Computed values

DFT (LDA) gives the (1 0 0) facet of TiCuAl2 [Pmn2_1] (4.1 Å thin film) an electronic density of states near the Fermi level (within about 0.2 eV) of 0.863 states/eV per atom. DFT-PBEsol gives In2ScGaO6 [R3] a formation enthalpy of -2.2 eV per atom.